DFT results

ordered CdSe0.75S0.25 [Pmn21, no. 31], temperature: 300; DFT-PBEsol; phonon contribution to the thermal conductivity along c at 300 K (Peierls–Boltzmann equation, GGA-PBEsol): 6.84 W/mK
CaTeO3 [P21, no. 4]; a fit to the RPA's screening (on r2SCAN's bands); inverse range of the dielectric screening: 1.31 Å⁻¹
Fe6Ge2Si [P-62m]; r2SCAN, with independent particles; thin-film extinction coefficient (k) at λ = 193 nm: 2.09; Re(ñ) of the film at 193 nm: 1.86
Sc2AgTl (110) [Fm-3m, no. 225]; r2SCAN+rVV10; specific surface energy: 1.32 J/m^2
Heusler Cu2MnSn (211); DFT-r2SCAN; specific surface energy: 1.01 J/m^2
CaTcO3 [Pnma, no. 62]; time-dependent r2SCAN; main EELS peak energy (TDDFT): 35.1 eV
YGaN2 [Pmc21]; DFT-r2SCAN; formation energy from the elements: -1.09 eV per atom
ordered Mg0.25Hg0.5Cd0.25Te [I-42m, no. 121]; DFT-HSE06; computed E_g: 1.11 eV
ilmenite-type ZnTiO3 [R-3]; r2SCAN+U+rVV10; volume per atom: 10.2 A^3/atom
ScGeSi [Cmcm, no. 63]; DFT-r2SCAN; ρ: 4.55 g/cm3; energy relative to competing phases: 52 meV per atom; electronic DOS g(E_F): 0.34 per eV per atom
Ge5Te6 [P-31c, no. 163], temperature: 300; Boltzmann equation in r2SCAN; mean relative phonon linewidth at 300 K (r2SCAN): 9.2 %
MgZrO3 [R3c, no. 161]; first-order quasi-harmonic phonons in HSE06 (with r2SCAN's k-mesh correction); minimum principal thermal expansivity at 300 K calculated with HSE06: 7.4 10⁻⁶/K; largest principal thermal expansion coefficient α_max (HSE06, 300 K): 9.2 10⁻⁶/K